DFT results

Tersoff (force field) gives ordered Si$_{0.5}$Ge$_{0.5}$ (Cm) (-1.6% biaxial strain in the (010) plane) a lowest ω$_{opt}$(Γ) (< 0 if imaginary) of 141.2 1/cm.

PBEsol predicts that wurtzite InN (P63mc) (+1% biaxial strain in the (11-20) plane) has a lowest ω$_{opt}$(Γ) (< 0 if imaginary) of 82.50 1/cm.

SevenNet-l3i5 (machine-learned potential) predicts that InCu$_2$ScO$_4$ (C2/m) has a lowest ω$_{opt}$(Γ) (< 0 if imaginary) of 57.37 1/cm.

Experimentally, unstrained TiBaO3 (P4mm) has an electronic permittivity of 5.4. Experimentally, unstrained TiBaO3 (orthorhombic, Amm2) has a refractive index of 2.395 (at 589 nm, least principal value). PBEsol gives orthorhombic TiBaO$_3$ (+1.5% uniaxial strain along [010]) a lowest ω$_{opt}$(Γ) (< 0 if imaginary) of 87.54 1/cm, a ⟨ε$_∞$⟩ of 5.882 and a mean long-wavelength refractive index of 2.425.

MACE-MPA-0 (machine-learned potential) gives Ti$_2$AlAgO$_6$ (P4/mmm) a lowest ω$_{opt}$(Γ) (< 0 if imaginary) of -329.9 1/cm.

PET-OMat-S (machine-learned potential) predicts that ordered In$_{0.6}$Ga$_{0.4}$N (Cm) has a lowest ω$_{opt}$(Γ) (< 0 if imaginary) of 97.08 1/cm.

LDA gives ScSbSeTe2 (P21/m) a lowest ω$_{opt}$(Γ) (< 0 if imaginary) of 44.92 1/cm.

PBE gives tetragonal WMgSr$_2$O$_6$ a lowest ω$_{opt}$(Γ) (< 0 if imaginary) of -26.22 1/cm.

PBEsol gives ZrCoBi (F-43m) (-0.75% uniaxial strain along [110]) a lowest ω$_{opt}$(Γ) (< 0 if imaginary) of 178.1 1/cm, a ⟨ε$_∞$⟩ of 20.06 and a mean long-wavelength refractive index of 4.479.

MACE-MPA-0 (machine-learned potential) predicts that Ti$_2$PbSrO$_6$ (Fm-3m) has a lowest ω$_{opt}$(Γ) (< 0 if imaginary) of -151.4 1/cm.

PET-OMAD-S (machine-learned potential) gives GeSi$_5$C$_5$Sn (R3) a lowest ω$_{opt}$(Γ) (< 0 if imaginary) of 140.4 1/cm.

PET-OMat-S (machine-learned potential) gives GaSr$_2$PN$_4$ (P4mm) a lowest ω$_{opt}$(Γ) (< 0 if imaginary) of -339.6 1/cm.